DFT results

a-Si3N4 with an areal density of 4.3 per nm² for NH2 and 4.3 per nm² for NH, inhibitor layer of 2,2,6,6-tetramethyl-3,5-heptanedione (enol) (bound by Hthd + NH2* → C11H19O2* + NH3), in-plane cell area 1.16 nm² by rev-vdW-DF2//r²SCAN+rVV10 (remark: r2SCAN+rVV10 missed its lab check on layers' densities and losses; one patch of a glass that a learned potential made; the slab has a lower form; this layer may not form) => saturated surface coverage, with filling stopped when sites run out or the energy gain per further molecule is more than 0.6 eV below that of the first 1.7 molecules per nm²
bare Ru(0001), inhibitor layer of pivalic acid (bound by tBuCOOH → C5H9O2* + ½ H2), 1.57 nm² cell by optB88-vdW//r²SCAN+rVV10 (remark: r2SCAN+rVV10 missed its lab check on layers' densities and losses) => saturated surface coverage, with filling stopped when sites run out or the energy gain per further molecule is more than 1.3 eV below that of the first 3.8 molecules per nm²
a-HfO2 with a surface OH coverage of 6.7 per nm², inhibitor layer of methanesulfonic acid (bound by MeSO3H + OH* → CH3SO3* + H2O), in-plane cell area 1.19 nm² by ωB97M-V//r²SCAN+rVV10 (remark: r2SCAN+rVV10 missed its lab check on layers' densities and losses; one patch of a glass that a learned potential made) => saturated surface coverage, with filling stopped when sites run out or the energy gain per further molecule is more than 1.2 eV below that of the first 4.2 molecules per nm²
a-Al2O3 with a surface OH coverage of 7.2 per nm², inhibitor layer of pivalic acid (bound by tBuCOOH + OH* → C5H9O2* + H2O), in-plane cell area 1.11 nm² by ωB97M-V//r²SCAN+rVV10 (remark: r2SCAN+rVV10 missed its lab check on layers' densities and losses; one patch of a glass that a learned potential made; the slab has a lower form) => saturated surface coverage, with filling stopped when sites run out or the energy gain per further molecule is more than 1.0 eV below that of the first 3.6 molecules per nm²
clean Mo(110), inhibitor layer of pinacolborane (bound by HBpin → BC6H12O2* + ½ H2), in-plane cell area 1.54 nm² by optB88-vdW//r²SCAN+rVV10 (remark: r2SCAN+rVV10 missed its lab check on layers' densities and losses; this form may be reached only by further steps) => saturated surface coverage, with filling stopped when sites run out or the energy gain per further molecule is more than 1.8 eV below that of the first 2.6 molecules per nm²
methylated amorphous SiO2 (a model of SiOCH), with 2.8 Si-CH3 and 1.4 OH per nm², inhibitor layer of trimethoxy(propyl)silane (bound by Si(nPr)(OMe)3 + H* → SiC5H13O2* + CH4O), 1.45 nm² cell by r²SCAN+rVV10 (remark: this method missed its lab check on layers' densities and losses; another form might fill its gaps; one patch of a glass that a learned potential made; the slab may have a lower form; this layer may not form) => saturated surface coverage, with filling stopped when sites run out or the energy gain per further molecule is more than 0.6 eV below that of the first 0.7 molecules per nm²
clean W(110), inhibitor layer of diethyl disulfide (bound by Et2S2 → 2 C2H5S*), in-plane cell area 1.48 nm² by r²SCAN+rVV10 (remark: this method missed its lab check on layers' densities and losses) => saturated surface coverage, with filling stopped when sites run out or the energy gain per further molecule is more than 2.1 eV below that of the first 2.7 molecules per nm²